First-principles data

We ran DFT-r2SCAN on Hf₅MoN₆ (C2/m, monoclinic) and found that its plasma energy is 5.16 eV, its rms Fermi velocity ⟨v_F²⟩^(1/2) is 5.56 ×10⁵ m/s, its interconnect figure of merit ρλ is 11.1 ×10⁻¹⁶ Ω m², its min. plasma freq. is 4.07 eV, its maximum plasma energy ħω_p is 6.52 eV and its electrical resistivity times electron mean free path (ρ·λ) for transport along the best axis is 7.35 ×10⁻¹⁶ Ω m².

When Zr₂CoAs (Amm2, orthorhombic) is calculated with DFT-r2SCAN, the plasma energy is 1.71 eV, the rms Fermi velocity ⟨v_F²⟩^(1/2) is 2.14 ×10⁵ m/s, the interconnect figure of merit ρλ is 38.9 ×10⁻¹⁶ Ω m², the min. plasma freq. is 1.53 eV, the maximum plasma energy ħω_p is 2.00 eV and the electrical resistivity times electron mean free path (ρ·λ) for transport along the best axis is 29.1 ×10⁻¹⁶ Ω m².

When LaCu₁₂Be (Fm-3c, cubic) is calculated with DFT-r2SCAN, the plasma energy is 4.70 eV, the rms Fermi velocity ⟨v_F²⟩^(1/2) is 5.92 ×10⁵ m/s and the interconnect figure of merit ρλ is 14.4 ×10⁻¹⁶ Ω m².

When ordered Sr₀.₅Ca₀.₅Au (P4/mmm, tetragonal) is calculated with DFT-r2SCAN, the plasma energy is 5.94 eV, the rms Fermi velocity ⟨v_F²⟩^(1/2) is 7.30 ×10⁵ m/s, the interconnect figure of merit ρλ is 11.0 ×10⁻¹⁶ Ω m², the min. plasma freq. is 5.85 eV, the maximum plasma energy ħω_p is 6.13 eV and the electrical resistivity times electron mean free path (ρ·λ) for transport along the best axis is 10.9 ×10⁻¹⁶ Ω m².

When Sr₃In₂Sn₂ (Immm, orthorhombic) is calculated with DFT-r2SCAN, the plasma energy is 2.40 eV, the rms Fermi velocity ⟨v_F²⟩^(1/2) is 5.31 ×10⁵ m/s, the interconnect figure of merit ρλ is 46.7 ×10⁻¹⁶ Ω m², the min. plasma freq. is 1.07 eV, the maximum plasma energy ħω_p is 2.93 eV and the electrical resistivity times electron mean free path (ρ·λ) for transport along the best axis is 28.1 ×10⁻¹⁶ Ω m².

We ran DFT-r2SCAN on Pr₃Ru₂Ge₂ (Pbcm, orthorhombic) and found that its plasma energy is 1.81 eV, its rms Fermi velocity ⟨v_F²⟩^(1/2) is 2.85 ×10⁵ m/s, its interconnect figure of merit ρλ is 46.2 ×10⁻¹⁶ Ω m², its min. plasma freq. is 1.20 eV, its maximum plasma energy ħω_p is 2.51 eV and its electrical resistivity times electron mean free path (ρ·λ) for transport along the best axis is 26.3 ×10⁻¹⁶ Ω m².

When Y₃Pd₃Al₈ (Immm, orthorhombic) is calculated with DFT-r2SCAN, the plasma energy is 3.10 eV, the rms Fermi velocity ⟨v_F²⟩^(1/2) is 4.41 ×10⁵ m/s, the interconnect figure of merit ρλ is 24.2 ×10⁻¹⁶ Ω m², the min. plasma freq. is 2.66 eV, the maximum plasma energy ħω_p is 3.33 eV and the electrical resistivity times electron mean free path (ρ·λ) for transport along the best axis is 21.0 ×10⁻¹⁶ Ω m².

We ran DFT-r2SCAN on Rb₁₂Au₆O (R-3, rhombohedral) and found that its plasma energy is 1.21 eV, its rms Fermi velocity ⟨v_F²⟩^(1/2) is 1.86 ×10⁵ m/s, its interconnect figure of merit ρλ is 69.1 ×10⁻¹⁶ Ω m², its min. plasma freq. is 1.20 eV, its maximum plasma energy ħω_p is 1.23 eV and its electrical resistivity times electron mean free path (ρ·λ) for transport along the best axis is 64.9 ×10⁻¹⁶ Ω m².

We ran DFT-r2SCAN on MnPt₄Al₃ (R-3m, rhombohedral) and found that its plasma energy is 5.78 eV, its rms Fermi velocity ⟨v_F²⟩^(1/2) is 8.20 ×10⁵ m/s, its interconnect figure of merit ρλ is 12.6 ×10⁻¹⁶ Ω m², its min. plasma freq. is 4.68 eV, its maximum plasma energy ħω_p is 6.26 eV and its electrical resistivity times electron mean free path (ρ·λ) for transport along the best axis is 10.9 ×10⁻¹⁶ Ω m².

We ran DFT-r2SCAN on SrIrPdGaSn (P4/nmm, tetragonal) and found that its plasma energy is 4.20 eV, its rms Fermi velocity ⟨v_F²⟩^(1/2) is 5.13 ×10⁵ m/s, its interconnect figure of merit ρλ is 15.0 ×10⁻¹⁶ Ω m², its min. plasma freq. is 3.45 eV, its maximum plasma energy ħω_p is 4.53 eV and its electrical resistivity times electron mean free path (ρ·λ) for transport along the best axis is 12.8 ×10⁻¹⁶ Ω m².

When Y₈Ge₃PTe₄ (R-3m, rhombohedral) is calculated with r²SCAN+rVV10, the plasma energy is 2.72 eV, the rms Fermi velocity ⟨v_F²⟩^(1/2) is 6.71 ×10⁵ m/s, the interconnect figure of merit ρλ is 45.0 ×10⁻¹⁶ Ω m², the min. plasma freq. is 2.51 eV, the maximum plasma energy ħω_p is 2.82 eV and the electrical resistivity times electron mean free path (ρ·λ) for transport along the best axis is 42.4 ×10⁻¹⁶ Ω m².

We ran DFT-r2SCAN on CaGeAs (P4/nmm, tetragonal) and found that its plasma energy is 4.23 eV, its rms Fermi velocity ⟨v_F²⟩^(1/2) is 8.03 ×10⁵ m/s, its interconnect figure of merit ρλ is 23.7 ×10⁻¹⁶ Ω m², its min. plasma freq. is 2.58 eV, its maximum plasma energy ħω_p is 4.85 eV and its electrical resistivity times electron mean free path (ρ·λ) for transport along the best axis is 19.1 ×10⁻¹⁶ Ω m².

When YRh₆Ge₃Si (P-6m2, hexagonal) is calculated with DFT-r2SCAN, the plasma energy is 3.19 eV, the rms Fermi velocity ⟨v_F²⟩^(1/2) is 4.09 ×10⁵ m/s, the interconnect figure of merit ρλ is 21.5 ×10⁻¹⁶ Ω m², the min. plasma freq. is 3.09 eV, the maximum plasma energy ħω_p is 3.37 eV and the electrical resistivity times electron mean free path (ρ·λ) for transport along the best axis is 20.3 ×10⁻¹⁶ Ω m².

We ran DFT-r2SCAN on Hf2TaNbGe2 (Immm) and found that its plasma energy is 4.43 eV, its rms Fermi velocity ⟨v_F²⟩^(1/2) is 6.21 ×10⁵ m/s, its interconnect figure of merit ρλ is 16.4 ×10⁻¹⁶ Ω m², its min. plasma freq. is 3.85 eV, its maximum plasma energy ħω_p is 4.76 eV and its electrical resistivity times electron mean free path (ρ·λ) for transport along the best axis is 15.0 ×10⁻¹⁶ Ω m².

When ScRh₃Si₇ (R-3c, rhombohedral) is calculated with DFT-r2SCAN, the plasma energy is 1.75 eV, the rms Fermi velocity ⟨v_F²⟩^(1/2) is 3.60 ×10⁵ m/s, the interconnect figure of merit ρλ is 63.7 ×10⁻¹⁶ Ω m², the min. plasma freq. is 1.18 eV, the maximum plasma energy ħω_p is 1.97 eV and the electrical resistivity times electron mean free path (ρ·λ) for transport along the best axis is 51.0 ×10⁻¹⁶ Ω m².

We ran DFT-r2SCAN on V4CrAl (C2/m) and found that its plasma energy is 1.95 eV, its rms Fermi velocity ⟨v_F²⟩^(1/2) is 1.74 ×10⁵ m/s, its interconnect figure of merit ρλ is 24.4 ×10⁻¹⁶ Ω m², its min. plasma freq. is 1.70 eV, its maximum plasma energy ħω_p is 2.36 eV and its electrical resistivity times electron mean free path (ρ·λ) for transport along the best axis is 17.6 ×10⁻¹⁶ Ω m².